First-principles data

Te4As3PS2 in Cm by MN12-SX => calculated band gap 0.9 eV
orthorhombic As2 Cs1 Mg3 P1 Zn1 in Pmm2, ε_biax = -1.5% in the (010) plane, all other strains zero by GGA-PBEsol => calculated band gap 0.8 eV
orthorhombic As2 B1 Ga2 P1 in Imm2, +3% (001) biaxial strain by HSE => calculated band gap 1.0 eV
monoclinic Al4 B1 Ga1 P6 in Cm, +2% strain applied along the [010] axis by HSE => calculated band gap 1.8 eV
rhombohedral At2 Cl1 Y1 in R3m, in the unit cell of LaClAt₂ by HSE06+D3 => calculated band gap 2.6 eV
tetragonal Cl4 Fe1 in I4̄2m by SOGGA11 => calculated band gap 0.0 eV
rhombohedral Br3 Ge1 in R3̄ by r2SCAN+D3(BJ) => calculated band gap 3.1 eV
tetragonal Al1 H5 Na2 in P4/mmm by PBEsol+SOC => calculated band gap 1.7 eV